First-principles data

We ran r2SCAN meta-GGA on AgSc<sub>5</sub>S<sub>8</sub> [F-43m, #216] (remark: signs depend on the cell's orientation) and found that its piezoelectric stress coefficient (e14) is -0.08 C/m².

When CdZn<sub>2</sub>Te<sub>3</sub> [Cc, #9] is calculated with r2SCAN+rVV10 and r2SCAN, the mean longitudinal polar phonon is 23 meV.

We ran r2SCAN meta-GGA on antifluorite Na<sub>2</sub>S and found that its mean phonon frequency (Na) is 169 cm-1 and its mean phonon frequency (S) is 187 cm-1.

We ran r2SCAN meta-GGA on YMoN<sub>3</sub> [Pmc2<sub>1</sub>, #26] and found that its rms displacement along one axis at 298 K (Y) is 0.070 Å, its rms displacement along one axis at 298 K (Mo) is 0.062 Å and its rms displacement along one axis at 298 K (N) is 0.084 Å.

We ran r2SCAN meta-GGA on CaLaAl<sub>3</sub>O<sub>7</sub> [Cmm2, #35] (remark: signs depend on the cell's orientation) and found that its second-harmonic coefficient (d32) is -0.21 pm/V, its second-harmonic coefficient (d31) is 0.17 pm/V and its second-harmonic coefficient (d33) is 0.09 pm/V.

When CrI<sub>3</sub> [R-3, #148] is calculated with r2SCAN+U+rVV10, the rms displacement along one axis at 298 K (Cr) is 0.113 Å and the rms displacement along one axis at 298 K (I) is 0.129 Å.

When Sr2SiTe2Se2 [P21/m] (at 300 K) is calculated with r2SCAN+rVV10, the median free path (heat carriers) is 4.1 nm, the median speed (heat carriers) is 1.5 km/s and the median lifetime (heat carriers) is 2.8 ps.

We ran r2SCAN+rVV10 on K<sub>3</sub>CeY<sub>2</sub>Se<sub>6</sub> [C2/m, #12] (temp. 600 K) and found that its frequency below which heat is carried in 100 nm grains (50%) is 66 cm-1 and its frequency below which heat is carried in 100 nm grains (90%) is 131 cm-1.